Simulation summary

## orthorhombic platinum monogermanide, (001) slab, 15.2 Å thin film
optB88-vdW results
density of states within about 0.2 eV of the Fermi energy: 0.358 states/eV per atom

## InGaS2 (R3m), neutral In vacancy, 28-atom cell
LDA results
remark: doubtful
M_tot per cell: 0.000 μB
maximum atom-resolved spin moment: 0.000 μB

## Cd6SeSTe4 (P3)
Stillinger-Weber (force field) results
S-wave velocity of the polycrystalline material: 2.029 km s⁻¹
Debye temperature from elastic constants: 213.8 K

## pyrite-type nickel disulfide (Pa-3)
GGA-PBEsol results
cell parameter a: 5.521 Å
observed: a = 5.679 Å (vaesite, pyrite type)

## RuRhAgAl (F-43m), (110) slab, 8.7 Å thin film
GGA-PBE results
density of states within about 0.2 eV of the Fermi energy: 1.443 states/eV per atom

## InAl2P3 (P3m1), neutral vacancy on the P sublattice (VP) (next to 3 Al and 1 In), 24-atom supercell under -2.4% (0001) biaxial strain ({111} of the parent cubic lattice), pure-element chemical potentials
r²SCAN+D3(BJ)-ATM results
formation enthalpy: 3.9 eV

## NaSb (P2_1/c), (001) slab, 11.0 Å thin film
GGA-PBEsol results
surface energy per unit area: 0.2 J/m^2

## TiTaO4 (I4_1md), (110) slab, 9.5 Å thin film
PW91 results
conduction band minimum below the vacuum level: 4.5 eV

## PtCu4 (Immm), (001) slab, 6.5 Å thin film
r²SCAN results
electron work function: 4.5 eV

## cobalt, (110)-oriented slab, ~9 Å thick, outermost Co replaced by Pd
GGA-PBEsol results
electron work function: 4.8 eV

## CdMgCl4 (C2/m), sheet, 1 layer
PBE0 results
calculated band gap: 6.4 eV

## Li2AgP (P63/mmc)
PW91 results
ΔHf: -0.5 eV/atom

## NbWTe4 (P-6m2), neutral vacancy on the W sublattice (VW), 24-site supercell, all Δμ = 0 relative to the elemental phases
rev-vdW-DF2 results
formation enthalpy: 2.2 eV

## Zr2VN3 (P-3m1)
GGA-PBEsol results
remark: doubtful
cell parameter a: 3.137 Å
c: 7.521 Å
theoretical density: 7.134 g/cm^3
mean nearest-neighbor separation: 2.181 Å
separation of the closest pair of atoms: 2.123 Å

## SnGeSiN4 (Cc), neutral N vacancy (site 2 of 4), 28-atom cell, from the pure elements
GGA-PBEsol results
formation enthalpy: 2.0 eV

## Mg6SiSnGe (Imm2)
LAK results
remark: doubtful: it includes the strain energy of another functional's geometry
ΔHf: -0.1 eV/atom